r²SCAN run on AuRuTe₄ (P2/m, #10), (102̄) face finished: electron work function = 5.25 eV
r²SCAN run on chalcopyrite MgN₂Si finished: single-particle level of the hole polaron measured from the VBM = 0.97 eV, self-trapped hole (STH) binding energy = 0.27 eV